DFT results

Ni2HfGe2 (I4/mmm), Cu substituting for Ni, 10% Cu / EV93 / density of states N(E) averaged over approximately E$_F$ ± 0.4 eV: 0.534 states/eV per atom
SZr (P4/nmm) / SCAN / calculated band-gap energy: 0.00 eV; vs observed: SZr (NaCl type, Fm-3m): band gap 0 eV (a metal, no gap)
Sr2PdAg (P21/m) / HISS / calculated band-gap energy: 0.00 eV
Fe$_2$Hf$_3$Ni (P4/mmm), neutral $\mathrm{V_{Hf}}$ defect (next to 8 Fe), 24 atoms/cell / HSE / density of states N(E) averaged over approximately E$_F$ ± 0.4 eV: 0.458 states/eV per atom
Al$_3$Fe$_4$Ge (P4/mmm) / HSE (remark: doubtful: the cell isn't fully relaxed) / density of states N(E) averaged over approximately E$_F$ ± 0.4 eV: 0.326 states/eV per atom / spin polarization P close to the Fermi level: -41.87 % / largest atomic spin magnetic moment: 2.744 μB
delafossite CuGaO2 (R-3m), Nb substituting for Ga, 25% Nb / PBEsol+DMFT / highest long-lived on-site d-electron moment in the paramagnetic (PM) phase: 1.703 μB / highest instantaneous on-site magnetic moment of the d electrons: 2.044 μB
NiO$_6$RuSr (P312) / HSE03 / largest atomic spin magnetic moment: 1.266 μB
Ag$_4$Cu$_3$ (R$\bar{3}$m), neutral $\mathrm{V_{Cu}}$ defect (next to 3 Ag and 9 Cu), Cu-rich environment, 28 atoms per supercell / r²SCAN+SOC (remark: doubtful: it includes the strain energy of another functional's geometry) / E$_f$: 0.90 eV
Co$_3$Fe$_2$Ga (P$\bar{3}$m1), (10$\bar{1}$0) slab, 6.9 Å slab / GGA-PBEsol / net spin moment: 1.57 μB per atom
CoCu$_4$Hf$_4$Ir$_3$Sc$_4$ (P$\bar{4}$3m) / r²SCAN / calculated band-gap energy: 0.00 eV
BiCa$_2$OSbSr$_2$ (I4mm) / SevenNet-l3i5+D3(BJ) (machine-learned potential) (remark: without LO-TO splitting) / highest optical phonon frequency at Γ: 288 cm⁻¹
HfK$_2$Li$_2$Se$_4$ (C2/m), neutral $\mathrm{V_{Se}}$ defect (3-fold site), pure-element reservoirs, 27-atom supercell / r²SCAN / E$_f$: 4.24 eV
Ca2Pt3Cu (R-3m) / optB86b-vdW / density of states N(E) averaged over approximately E$_F$ ± 0.4 eV: 0.499 states/eV per atom
HfNb$_2$Sb (Cmcm), $\mathrm{Sn_{Sb}}$ defect, doped with 12.5% tin / GGA-PBEsol / density of states N(E) averaged over approximately E$_F$ ± 0.4 eV: 0.735 states/eV per atom
CdO$_2$Zn (Pna2$_1$), (010) slab, 10.3 Å slab / HSE / CBM depth below vacuum: 4.53 eV
GaZr$_2$ (P6$_3$/mmc), (11$\bar{2}$0) slab, 9.6 Å slab / DFT-LDA (remark: doubtful: it includes the strain energy of another functional's geometry) / surface formation energy: 1.87 J/m^2
Sr5Zn6 (Cmmm) / r²SCAN / density of states N(E) averaged over approximately E$_F$ ± 0.4 eV: 0.801 states/eV per atom
Zr4GaC2 (Cmcm), Hf substituting for Zr (4-fold site), 1 in 24 / GGA-PBEsol / substitution energy E$_{sub}$: 0.09 eV
BiNiO$_4$ (I4$_1$md), (110) slab, 9.5 Å slab / HISS (remark: doubtful: this k-mesh is coarse for a metal) / ionization potential: 8.51 eV
Zr9Mo4O3 (P63/mmc), Ta substituting for Zr (14-fold site), 1 in 18 / r²SCAN+D3(BJ)-ATM / density of states N(E) averaged over approximately E$_F$ ± 0.4 eV: 0.634 states/eV per atom
MgPtSc (P31m) / vdW-DF3-opt1 / density of states N(E) averaged over approximately E$_F$ ± 0.4 eV: 0.771 states/eV per atom
GeMo$_2$Rh$_{12}$Sn (I4/mmm) / PET-MAD-S 1.6 (machine-learned potential) / cell volume per atom: 14.2 Å³/atom
Hf2NiSi2 (P4/mbm), (100) surface, 9.2 Å film / GGA-PBEsol / density of states N(E) averaged over approximately E$_F$ ± 0.2 eV: 0.482 states/eV per atom
Bi$_5$Se$_8$ (F$\bar{4}$3m) / GGA-PBEsol / incompressibility: 29 GPa
CNb$_2$SSe, neutral $\mathrm{V_{Se}}$ defect in a sheet, pure-element reservoirs, 35-atom supercell / GGA-PBEsol / E$_f$: 1.77 eV
AsTi (P2$_1$3) / r²SCAN-L / density of states N(E) averaged over approximately E$_F$ ± 0.4 eV: 0.515 states/eV per atom
AlBa$_3$N$_3$ (P6$_3$/m), neutral $\mathrm{V_{Al}}$ defect, 42 atoms/cell / DD-r²SCANH / calculated largest energy gap near the Fermi level: 1.466 eV / calculated electronic gap between occupied and empty levels: 1.466 eV / net spin magnetic moment per cell: 3 μB / largest atomic spin magnetic moment: 0.851 μB
AlGa$_2$Ru$_3$ (Cmmm) / r²SCAN+SOC / density of states N(E) averaged over approximately E$_F$ ± 0.2 eV: 0.809 states/eV per atom
Br$_2$Ti (C2/m), neutral $\mathrm{V_{Br}}$ defect (site 2 of 2), Ti-rich environment, 36 atoms per supercell / r²SCAN+D3(BJ) / E$_f$: 0.87 eV
InNSc$_2$ (Cmcm) / r²SCAN / density of states N(E) averaged over approximately E$_F$ ± 0.4 eV: 0.525 states/eV per atom
In2TeS4 (I4/m), (100) surface, 10.9 Å film / HISS+SOC / calculated band-gap energy: 2.76 eV
BiO$_6$Ru$_2$ (P$\bar{3}$1m) / BLYP / density of states N(E) averaged over approximately E$_F$ ± 0.2 eV: 0.799 states/eV per atom